First-principles data

Crystal, Case, Method, Remark, Result
Si/SiGe (12.5% Ge) heterostructure grown on Si₀.₆₅₆₂₅Ge₀.₃₄₃₇₅(001), -, HSE06 + spin-orbit coupling, -, electron barrier from the first layer into the second 0.097 eV; hole barrier from the first layer into the second -0.060 eV; calculated first layer's gap 0.896 eV; calculated second layer's gap 0.934 eV
NiSi₂(001) contact to Si(001) with gallium substituted for silicon at the interface, incorporated dose: 1.69x10^14 at/cm2, HSE, an idealized interface; the same calculation in r2SCAN failed its lab check, "energy relative to the main interface site (in place of Si, in the interior of Si) 1.15 eV; energy relative to the main interface site (in place of Si, in the third atomic layer of Si) 0.40 eV; energy relative to the main interface site (in place of Si, in the second atomic layer of NiSi2) 0.00 eV; energy relative to the main interface site (in place of Si, in the interior of NiSi2) -0.19 eV"
Fd-3m La2Zr2O7(110) on P21/c Ba2TiO4(10-1), -, r2SCAN+rVV10, -, work of separation 0.99 J/m²; shortest distance across 2.05 Å; interface dipole 0.76 eV
GaAs(111)B [F4̄3m]/ZnS(0001)A [P6₃mc] [4H polytype] interface, -, r2SCAN+rVV10, -, work of separation 2.29 J/m²; shortest distance across 2.39 Å; interface dipole 0.45 eV
MoS₂(0001) [P6₃/mmc]/Cu₃VS₄(110) [P4̄3m] interface, -, r2SCAN+rVV10, -, work of separation 0.49 J/m²; shortest distance across 2.18 Å; interface dipole -0.22 eV
AlN(101̄0) with a Sc₅Si₃ overlayer, -, r²SCAN, -, interface energy 1.18 J/m²
YPd₃(100) [Pm3̄m]/PrBr₃(101̄1) [P6₃/m] interface, -, r2SCAN+rVV10, -, shortest distance across 2.58 Å; interface dipole -0.22 eV
Im-3m Na(110) on Pnma BaCO3(100), -, r2SCAN+rVV10, this method failed a lab check: work of separation, work of separation 0.43 J/m²
diamond(111) with a HfSn overlayer, -, r²SCAN, -, interface energy 2.73 J/m²
Ti₃InN(100) [Pm3̄m]/GaP(110) [F4̄3m] interface, -, r2SCAN+rVV10 with HSE06 band edges, this method failed a lab check: a barrier's change between two metals on one substrate, electron barrier 1.27 eV; hole barrier 0.94 eV
Y₂O₃(110) [Ia3̄]/SnTe(110) [Fm3̄m] interface, -, r2SCAN+rVV10, -, work of separation 0.79 J/m²; shortest distance across 2.10 Å; interface dipole -1.83 eV
HfS₂(0001) [P3̄m1]/Ba₃As₂O₈(0001) [R3̄m] interface, -, r2SCAN+rVV10, -, work of separation 0.26 J/m²; shortest distance across 3.32 Å; interface dipole 0.41 eV